Q: What does DFT-HSE06 give for F on C's site next to Sc on Si's site in 4H-SiC in P63mc (4H polytype, charge -1, spin 1/2, on the hexagonal site of Si and the quasi-cubic site of C, about Cs symmetry)?
A: The N↑ − N↓ summed over all C atoms is 0.20 electrons, the N↑ − N↓ summed over all F atoms is 0.05 electrons, the N↑ − N↓ summed over all Sc atoms is 0.21 electrons and the N↑ − N↓ summed over all Si atoms is 0.53 electrons.